First-principles data

Compound; Symmetry; Case; lab value; Functional; Remark; Result
GaAlN2; P3m1; +1.5% uniaxial strain along [0001], other dimensions held; -; PBE; -; "hole mass (harmonic mean over directions) 0.682 m_e; energy relative to the unstrained cell 2.738 meV/atom; uniaxial stress, positive in tension 5.369 GPa"
W₂NbZrN₄; Pmm2, orthorhombic; -0.5% equibiaxial strain in (001); -; PET-OMat-S (machine-learned potential); -; volume 10.7 Å³/atom
Mo₂ZrO₈; P3̄m1, trigonal; +1.5% equibiaxial strain in (0001), other strain components zero; -; PBE+D3(BJ); -; "energy relative to the unstrained cell 3.316 meV/atom; mean in-plane stress, positive in tension 2.508 GPa"
NiMo₅; P6̄m2, hexagonal; -; -; TPSS; -; volume 15.1 Å³/atom
Sn₃Ag₁₁NiSb; Pm, monoclinic; -; -; r2SCAN; -; volume 18.5 Å³/atom
cubic TiSrO₃; -; -; -; SevenNet-0 (machine-learned potential); -; energy relative to the P63/mmc structure -37.56 meV/atom
WMo3Te8; Pmm2; +2% uniaxial strain along [001], other dimensions held; -; rev-vdW-DF2; doubtful; mean electron effective mass 0.52 m_e
CaMgF4; Cmc21; -; -; r2SCAN; doubtful: it includes the strain energy of another functional's geometry; energy relative to the Pmn21 structure -65.79 meV/atom
Sb₂AlAs₃; P3m1, trigonal; -; -; rSCAN; doubtful: it includes the strain energy of another functional's geometry; formation energy -0.06 eV/atom
rock-salt ZrN; Fm-3m; -; bulk modulus = 248 GPa; PBE; -; bulk modulus 250 GPa
MoWS₂Se₂; Cm, monoclinic; -; -; PBE+D3(BJ); -; "lattice constant a 12.46 Å; lattice constant b 3.218 Å; lattice constant c 5.575 Å; density 7.539 g/cm³; mean distance to the nearest neighbour 2.444 Å; β of the conventional cell 98.58 °"
MoTiCSi; R3m, rhombohedral; -; -; PET-MAD-S 1.6 (machine-learned potential); -; lowest optical phonon at the zone centre (negative if imaginary) 185.6 cm⁻¹
TiVHf₂O₈; P4̄m2, tetragonal; -; -; PET-OMat-S (machine-learned potential); -; volume 10.6 Å³/atom
TiWZr₂Si₄; Pm, monoclinic; -; -; SevenNet-l3i5 (machine-learned potential); -; volume 16.1 Å³/atom
W₃TaSi₈; I4/mmm, tetragonal; -; -; PBE; -; "lattice constant a 4.583 Å; lattice constant c 15.91 Å; density 9.515 g/cm³; mean distance to the nearest neighbour 2.638 Å; shortest distance from Ta to its first shell of neighbours 2.650 Å; longest distance from Ta to its first shell of neighbours 2.663 Å"
ZnCdMgTe₃; P3m1, trigonal; -; -; PET-OMAD-S+D3(BJ) (machine-learned potential); -; volume 30.6 Å³/atom
SrInGe; Pnma; -; -; MACE-MPA-0 (machine-learned potential); -; volume 27.8 Å³/atom
CaBa₄O₅; I4/mmm, tetragonal; +1.6% equibiaxial strain in (100), other strain components zero; -; rigid-ion Morse (force field); -; "energy relative to the unstrained cell 4.311 meV/atom; mean in-plane stress, positive in tension 2.129 GPa"
ZnHgCdS₃; P3m1, trigonal; -; -; PBEsol; -; volume 23.1 Å³/atom
AlGa₂In₃P₆; P3m1, trigonal; -; -; PET-OMat-S+D3(BJ) (machine-learned potential); -; formation energy -0.29 eV/atom
In2GaAlO6; Cm; +2% biaxial strain in the (001) plane; -; PBE; -; "longest distance from Ga to its first shell of neighbours 2.256 Å; strain normal to the (001) plane -0.802 %"
MoTiHf₂Si₄; Pm, monoclinic; -; -; SevenNet-l3i5 (machine-learned potential); -; formation energy -0.70 eV/atom
rock-salt RbH; Fm-3m; -; -; PBE; -; "shear modulus (Hill average) 8.62 GPa; Young's modulus (Hill average) 20.71 GPa; elastic constant C11 24.57 GPa; elastic constant C12 5.05 GPa; elastic constant C44 7.94 GPa"
SnIn₂Au₃; C2/m, monoclinic; -; -; PBEsol; -; "lattice constant a 8.253 Å; lattice constant b 5.329 Å; lattice constant c 6.139 Å; density 12.48 g/cm³; mean distance to the nearest neighbour 2.742 Å; β of the conventional cell 112.3 °"